Calculated properties

Calculations on monoclinic AgSO₃ (P2₁/m) with DFT (PBEsol) yield a lowest optical phonon at the zone centre (negative if imaginary) of -425.0 cm⁻¹, a mean electronic relative permittivity of 5.962 and a long-wavelength refractive index (mean over directions) of 2.442.
With DFT (PBEsol), we obtain for TiZr2C2 (Immm) a lowest optical phonon at the zone centre (negative if imaginary) of 205.6 cm⁻¹.
With DFT (PBEsol), we obtain for tetragonal HfZr₂Cu (P4/mmm) a lowest optical phonon at the zone centre (negative if imaginary) of 94.59 cm⁻¹.
With EAM (force field), we obtain for cubic TiFe₅ (F4̄3m) a lowest optical phonon at the zone centre (negative if imaginary) of 86.38 cm⁻¹.
With MACE-MPA-0 (machine-learned potential), we obtain for tetragonal Y₂BiC₂ (I4/mmm) a lowest optical phonon at the zone centre (negative if imaginary) of -384.4 cm⁻¹.
Calculations on hexagonal V₂MoZrN₄ (P6̄m2) with hybrid DFT (HSE06) yield a lowest optical phonon at the zone centre (negative if imaginary) of 132.7 cm⁻¹.
Calculations on BaGa2B2S7 (R32) with DFT (PBEsol) yield a lowest optical phonon at the zone centre (negative if imaginary) of -151.0 cm⁻¹.
Calculations on β-USi₂ ((101̄0)-plane biaxial strain: +3%) with DFT (PBEsol) yield a lowest optical phonon at the zone centre (negative if imaginary) of 166.7 cm⁻¹.
Calculations on tetragonal ordered Mo₀.₅W₀.₅O₃ (P4mm) ((001)-plane biaxial strain: -2%) with DFT (r2SCAN) yield a lowest optical phonon at the zone centre (negative if imaginary) of -161.5 cm⁻¹.
Calculations on hexagonal Ga₂AsTe (P6₃/mmc) with DFT (r2SCAN) yield a lowest optical phonon at the zone centre (negative if imaginary) of 37.71 cm⁻¹.
Calculations on monoclinic K₂NaAg₃C₆ (C2/m) with MACE-MPA-0 (machine-learned potential) yield a lowest optical phonon at the zone centre (negative if imaginary) of 58.72 cm⁻¹.
Calculations on KLiSn4Br10 (I422) with MACE-MPA-0 (machine-learned potential) yield a lowest optical phonon at the zone centre (negative if imaginary) of -150.9 cm⁻¹.
With SevenNet-l3i5 (machine-learned potential), we obtain for tetragonal ordered MgS₀.₂₅Se₀.₂₅Te₀.₅ (P4̄m2) a lowest optical phonon at the zone centre (negative if imaginary) of 48.38 cm⁻¹.
With SevenNet-l3i5 (machine-learned potential), we obtain for trigonal Ce₂STeH₂ (P3̄m1) a lowest optical phonon at the zone centre (negative if imaginary) of 77.99 cm⁻¹.
Calculations on tetragonal TiFe₂Cd (P4/mmm) with rVV10 (remark: doubtful) yield a lowest optical phonon at the zone centre (negative if imaginary) of 93.58 cm⁻¹.
With r2SCAN+D3(BJ), we obtain for triclinic C₄₆H₄₄N₆Se₂ (P1̄) a lowest optical phonon at the zone centre (negative if imaginary) of 32.54 cm⁻¹.
With DFT (PBEsol), we obtain for Y3ZnN (P4/mmm) a lowest optical phonon at the zone centre (negative if imaginary) of 105.6 cm⁻¹.
With SevenNet-0+D3(BJ) (machine-learned potential), we obtain for CaS2C2O6Br6 (R-3) a lowest optical phonon at the zone centre (negative if imaginary) of 18.05 cm⁻¹.
With DFT-LDA, we obtain for cubic Y₃Tl (Pm3̄m) ((111)-plane biaxial strain: +0.75%) a lowest optical phonon at the zone centre (negative if imaginary) of 84.35 cm⁻¹.
With MACE-MPA-0 (machine-learned potential), we obtain for tetragonal KVF₂Cl₂ (P4/mmm) a lowest optical phonon at the zone centre (negative if imaginary) of 78.44 cm⁻¹.
Calculations on Li2InGaSe4 (I-42m) with SOGGA yield a lowest optical phonon at the zone centre (negative if imaginary) of 46.15 cm⁻¹.
Calculations on tetragonal ScPdAs₂ (P4/nmm) with PET-OMat-S (machine-learned potential) yield a lowest optical phonon at the zone centre (negative if imaginary) of 42.90 cm⁻¹.
With DFT (r2SCAN), we obtain for rhombohedral Na₂CdSnCl₆ (R3) a lowest optical phonon at the zone centre (negative if imaginary) of 67.77 cm⁻¹.
Calculations on HfVSb (I4/mmm) with DFT (PBEsol) yield a lowest optical phonon at the zone centre (negative if imaginary) of 76.87 cm⁻¹.
With DFT (PBEsol), we obtain for CsRb3P2Br10 (Pmm2) a lowest optical phonon at the zone centre (negative if imaginary) of 23.55 cm⁻¹, a mean electronic relative permittivity of 3.644 and a long-wavelength refractive index (mean over directions) of 1.909.
Calculations on hexagonal Zr₆IrSe₂ (P6̄2m) with SevenNet-l3i5 (machine-learned potential) yield a lowest optical phonon at the zone centre (negative if imaginary) of 41.65 cm⁻¹.
Calculations on rhombohedral ordered In₀.₄Ga₀.₆N (R3m) with PET-MAD-S 1.6 (machine-learned potential) yield a lowest optical phonon at the zone centre (negative if imaginary) of 60.59 cm⁻¹.
With MACE-MPA-0 (machine-learned potential), we obtain for tetragonal SbSeO (I4/mmm) a lowest optical phonon at the zone centre (negative if imaginary) of -66.70 cm⁻¹.
Calculations on trigonal MgIr₂Sn₂ (P3̄m1) with SevenNet-l3i5 (machine-learned potential) yield a lowest optical phonon at the zone centre (negative if imaginary) of 66.85 cm⁻¹.
Calculations on tetragonal TaZnGa₂ (P4/mmm) with BEEF-vdW yield a lowest optical phonon at the zone centre (negative if imaginary) of 112.8 cm⁻¹.
With GFN1-xTB (tight binding), we obtain for hcp Pd (P63/mmc) a lowest optical phonon at the zone centre (negative if imaginary) of 61.12 cm⁻¹.
Calculations on Ag7Co3 (C2/m) with PET-OMat-S (machine-learned potential) yield a lowest optical phonon at the zone centre (negative if imaginary) of 38.79 cm⁻¹.